Q: What does r2SCAN+rVV10 give for RuCpEt(CO)2 adsorbed on bare W(110) (undissociated, 0.88 molecules/nm²)?
A: The largest change in C-H bond length on adsorption is 0.092 Å.

Q: What does r2SCAN+rVV10 give for NiCp2 adsorbed on bare C54-TiSi2(001) (undissociated, 0.64 molecules/nm²) (remark: partly dissociated, with a bond stretched by over 18%; the thin slab distorts; the surface is metastable, as it has a lower form; a bond of the surface opens)?
A: The largest change in C-H bond length on adsorption is 0.032 Å.

Task: estimate the r2SCAN+rVV10 result for Sn(NMe2)4 adsorbed on bare RuAl(110) (undissociated, 1.00 molecules/nm²) (remark: partly dissociated, with a bond stretched by over 18%; at best metastable, as a reacted form is lower in r2SCAN+rVV10).
Answer: largest change in C-H bond length on adsorption 0.066 Å and largest change in C-N bond length on adsorption -0.015 Å